NTa (P-62m), fluorine diffusing interstitially, via kick-out of N by F, along the fastest direction [001], p(HF) = p(H2) = 1 bar, assuming a dilute solution and no compound formation by r²SCAN + harmonic transition-state theory (remark: not checked against measurements; a lower path may have been missed) -> log10 of the permeability in atoms/(m s) (100 °C) -65.5, log10 of the permeability in atoms/(m s) (400 °C) -28.4, log10 of the permeability in atoms/(m s) (800 °C) -11.2
a 5-atom Mo cluster on monolayer 1T-HfS2, lowest flat-lying form by r²SCAN+rVV10 (remark: the flat form isn't level) -> shortest Mo-Mo distance within the cluster 2.40 Å, shortest distance to a surface S atom 2.14 Å, net Bader charge on the cluster 2.22 e, net Hirshfeld spin moment on the cluster 0.0 μB, adhesion energy against the free cluster frozen in this shape (positive if bound) 9.18 eV
NiSi (Pnma), interstitial gold by optB86b-vdW on r²SCAN geometries (remark: not checked against measurements; it pushes an atom of Ni off its site) -> solution energy (against bulk Au) 2.17 eV
SiH4 on clean Ir(111), coverage 0.98 per nm², reacted: split into SiH (on Ir) and 3 × H (on Ir), 3 Si-H bonds opened by RPBE (remark: the same calculation in r2SCAN+rVV10 missed its lab check) -> reactive adsorption energy from the gas (negative if exothermic) -2.47 eV
RuO(acac) adsorbed on Ru(0001), acac: acetylacetonate by RPBE//rev-vdW-DF2 (remark: the same calculation in rev-vdW-DF2 missed its lab check) -> formation energy (against Ru(s), CH4(g), H2O(g) and H2(g)) 7.55 eV
CCHCHC* → CHCHC* + C* on Al-terminated γ-TiAl(110) by harmonic transition-state theory on rev-vdW-DF2 (remark: this method missed its lab check on barriers) -> log10 of the forward rate constant in s⁻¹ (200 °C) -3.0, log10 of the forward rate constant in s⁻¹ (300 °C) -0.3, log10 of the forward rate constant in s⁻¹ (400 °C) 1.7, log10 of the backward rate constant in s⁻¹ (300 °C, per site at unit coverages) 3.7
c-In2O3, native oxygen interstitial, charge -1, spin 1/2, about C1 symmetry, nucleus: O with 4 In at 2.14 to 2.21 Å, 2.67 Å from the atom with the most spin by r²SCAN on HSE06 geometries (remark: this charge is never the stable one; in a test radical the isotropic part was over 25% off the all-electron value) -> isotropic ¹⁷O hyperfine coupling a -10.7 MHz, axial ¹⁷O hyperfine coupling b (A∥ = a + 2b) -8.54 MHz
gaseous SiCl4, 10 Pa in 100 Pa of N2 by unimolecular rate theory on ωB97M-V//PBE0-D3(BJ) (remark: this method missed its lab check on main-group rates) -> log10 of an upper bound on the total one-step unimolecular decomposition rate in s⁻¹ (100 °C) -47.1, log10 of an upper bound on the total one-step unimolecular decomposition rate in s⁻¹ (200 °C) -33.7, log10 of an upper bound on the total one-step unimolecular decomposition rate in s⁻¹ (300 °C) -25.2, log10 of an upper bound on the total one-step unimolecular decomposition rate in s⁻¹ (400 °C) -19.3